Simulation summary

Ba8PtIn2 (space group C2/m) by DFT (r2SCAN) -> Fermi-level DOS including spin-orbit effects 0.71 per eV per atom
Sr2Pt8P (space group Amm2) by DFT (r2SCAN) -> Fermi-level DOS including spin-orbit effects 0.44 per eV per atom
MnCoIrGa (space group F-43m) by DFT (r2SCAN) -> Fermi-level DOS including spin-orbit effects 0.30 per eV per atom
Na3Mn2HfS6 (space group C2/m) by DFT (r2SCAN) -> Fermi-level DOS including spin-orbit effects 0.26 per eV per atom, binding energy per atom relative to free atoms (SOC included) 4.18 eV per atom
ScMg4Au5 (space group P4/mmm) by DFT (r2SCAN) -> Fermi-level DOS including spin-orbit effects 0.35 per eV per atom
Sr3Ir4Zn2 (space group C2/m) by DFT (r2SCAN) -> Fermi-level DOS including spin-orbit effects 0.65 per eV per atom
YInBi2 (space group P4/mmm) by r²SCAN+rVV10 -> Fermi-level DOS including spin-orbit effects 0.51 per eV per atom
Hf6TiSb2 (space group P-62m) by DFT (r2SCAN) -> Fermi-level DOS including spin-orbit effects 0.34 per eV per atom
PdPtAg14 (space group Amm2) by DFT (r2SCAN) -> Fermi-level DOS including spin-orbit effects 0.30 per eV per atom
Ta5Al2Sn (space group Fmmm) by DFT (r2SCAN) -> Fermi-level DOS including spin-orbit effects 0.67 per eV per atom
La3Au4Zn7 (space group C2/m) by DFT (r2SCAN) -> Fermi-level DOS including spin-orbit effects 0.48 per eV per atom
SrIn3Bi2 (space group C2/m) by r²SCAN+rVV10 -> Fermi-level DOS including spin-orbit effects 0.32 per eV per atom
HoOsB4 (space group Pbam) by DFT (r2SCAN) -> Fermi-level DOS including spin-orbit effects 0.14 per eV per atom
Zr2FeSb (space group P21/m) by DFT (r2SCAN) -> Fermi-level DOS including spin-orbit effects 0.65 per eV per atom
Ta4FeC2 (space group Cmcm) by DFT (r2SCAN) -> Fermi-level DOS including spin-orbit effects 0.41 per eV per atom, binding energy per atom relative to free atoms (SOC included) 7.63 eV per atom
Ba2AuGe3 (space group Fmmm) by DFT (r2SCAN) -> Fermi-level DOS including spin-orbit effects 0.15 per eV per atom